Calculated properties

Formula; Symmetry; Case; Method; Remark; Result
ScSbNi2O6; R3; vanadium dopant on a nickel site (site 2 of 2), substituted fraction x = 1/8; r²SCAN; -; total spin moment ms of the cell 1 μB
Mg5CuO6; C2/m; Ag_{Cu} center, substituted fraction x = 1/4; PBEsol; doubtful: a missing or small moment may come from starting with too little spin, or none; total spin moment ms of the cell 2 μB
LiMgFeO3; C2; Va_{Fe}⁰ center, 36-atom supercell; vdW-DF-cx; doubtful: the moment doesn't fit the electron count, so bands are partly filled on this k-mesh; "total spin moment ms of the cell 0.958 μB; maximum site-projected spin moment 3.788 μB"
BaSi4O9; P-6c2; Bi substituting for Si (6-fold site), 1 in 8; PBEsol; -; "total spin moment ms of the cell 0.998 μB; maximum site-projected spin moment 0.217 μB; median of the energy distribution of optical transitions 9.869 eV"
ordered W0.5Mo0.5SSe; P3m1; Sb_{Se} center (next to 3 Mo), substituted fraction x = 1/8; DD-r2SCANH; doubtful; "total spin moment ms of the cell 0.500 μB; maximum site-projected spin moment 0.096 μB"
ordered Mg0.2Zn0.8O; Immm; Ag_{Zn} center (site 2 of 2), substituted fraction x = 1/20; WC; -; "total spin moment ms of the cell 1 μB; maximum site-projected spin moment 0.384 μB"
CuBC4N4; P-43m; Al_{Cu} center, substituted fraction x = 1/4; r2SCAN+D4; -; "total spin moment ms of the cell 2 μB; maximum site-projected spin moment 0.094 μB"
chalcopyrite CuAlSe2; -; Ir_{Al} center, substituted fraction x = 1/10; r²SCAN; -; "total spin moment ms of the cell 2 μB; maximum site-projected spin moment 1.085 μB"
Si2CN4; Aea2; Ir_{Si} center, Ir doping level: 12.5%; rev-vdW-DF2; -; "total spin moment ms of the cell 1 μB; maximum site-projected spin moment 0.468 μB"
HMnNiO3; Cmc21; Au_{Mn} center, substituted fraction x = 1/4; r2SCAN-L; -; "total spin moment ms of the cell 4 μB; maximum site-projected spin moment 3.571 μB"
TaNbO5; Cc; Va_{O}⁰ center (site 5 of 5), 28-atom supercell; r2SCAN+rVV10; -; "total spin moment ms of the cell 2 μB; maximum site-projected spin moment 0.405 μB"
VSe; Cmcm; Nb_{V} center, substituted fraction x = 1/16; WC; -; "total spin moment ms of the cell 0.000 μB; maximum site-projected spin moment 2.395 μB"
Rb2Cu2STe; Amm2; Sb substituting for S, 1 in 6; PBEsol; -; "total spin moment ms of the cell 1 μB; maximum site-projected spin moment 0.150 μB"
Ni2SiO4 spinel; -; H_{O} center, H doping level: 3.12%; PBEsol; -; "total spin moment ms of the cell 31 μB; maximum site-projected spin moment 1.581 μB"
GaNbO4; I-4; Mg_{Ga} center, substituted fraction x = 1/4; PBEsol; -; "total spin moment ms of the cell 1 μB; maximum site-projected spin moment 0.104 μB"
CoPt3Ni4; P4/mmm; Mn_{Pt} center (site 2 of 2), Mn doping level: 8.33%; r²SCAN; doubtful: the cell may not be fully relaxed; total spin moment ms of the cell 29.18 μB
post-perovskite MgSiO3; -; Nb_{Mg} center, substituted fraction x = 1/12; PBEsol; -; "total spin moment ms of the cell 1 μB; maximum site-projected spin moment 0.559 μB"
Ca3ZnMnO6; R-3c; Li_{Zn} center, substituted fraction x = 1/4; PBEsol; not the ground state; "total spin moment ms of the cell 11 μB; maximum site-projected spin moment 2.375 μB"
Li3CuCl4; R3m; neutral Cu vacancy, 32-atom cell; AM05; doubtful: the moment doesn't fit the electron count, so bands are partly filled on this k-mesh; "total spin moment ms of the cell 0.824 μB; maximum site-projected spin moment 0.199 μB"
Cu3Mo2O9; P-1; W_{Mo} center (site 2 of 2), substituted fraction x = 1/4; r2SCAN+rVV10; -; "total spin moment ms of the cell 6 μB; maximum site-projected spin moment 0.702 μB"
NaAgF6; R-3; Va_{F}⁰ center, 32-atom supercell; PBEsol; -; "total spin moment ms of the cell 1 μB; maximum site-projected spin moment 0.344 μB"
Cs3CdBr5; I4/mcm; Al_{Cd} center, substituted fraction x = 1/4; PBEsol; doubtful; "total spin moment ms of the cell 0.500 μB; maximum site-projected spin moment 0.151 μB"
AgAlSe2; P-4m2; Sn_{Al} center, substituted fraction x = 1/8; LDA; doubtful: the moment doesn't fit the electron count, so bands are partly filled on this k-mesh; "total spin moment ms of the cell 0.843 μB; maximum site-projected spin moment 0.118 μB"
NaAgV2O4F4; P2/c; Va_{Ag}⁰ center, 48-atom supercell; N12; -; "total spin moment ms of the cell 1 μB; maximum site-projected spin moment 0.198 μB"